Computed values

- K$_2$RbCs$_3$Sb$_2$(11$\bar{2}$0) slab (P3m1), film 15.4 angstroms in thickness: sX-LDA ionisation energy 2.47 eV
- SnPdLa(10$\bar{1}$0) slab (P$\bar{6}$2m), film 19.7 angstroms in thickness: r²SCAN calculated E$_g$ 0.00 eV
- rhombohedral BFO (R3c), substitutional gold on the iron site (Au$_\text{Fe}$), 1 in every 8 substituted: r²SCAN+rVV10 substitution energy E$_{sub}$ 5.29 eV
- Ag2H2F5 (Immm), (100) surface, 7.1 Å film: DFT-LDA E$_{vac}$ − E$_{CBM}$ 7.04 eV
- CuYSe$_2$(11$\bar{2}$0) slab (P3m1), film 6.1 angstroms in thickness: r²SCAN calculated min. direct gap 1.508 eV
- Zr$_3$C$_2$N (P$\bar{3}$m1): GGA-PBEsol elastic stiffness c33 469.5 GPa, elastic stiffness c44 192.4 GPa, ν$_H$ 0.202, polycrystalline longitudinal sound velocity 8.414 km/s, polycrystalline transverse sound velocity 5.144 km/s, θ$_D$^el 729.6 K
- Mn$_4$CaGe$_6$(001) slab (I$\bar{4}$2m), film 4.4 angstroms in thickness: r²SCAN (remark: doubtful) workfunction 4.20 eV
- Y$_4$GeSnSe$_2$ (I$\bar{4}$m2), neutral selenium on the germanium site (Se$_\text{Ge}$), 32-atom supercell, referenced to the pure elements: PET-OMat-S (machine-learned potential) E$_{form}$ -1.91 eV